Simulation summary

Hf$_2$Nb$_2$C$_3$ [No. 12] | r²SCAN | theoretical energy gap 0.00 eV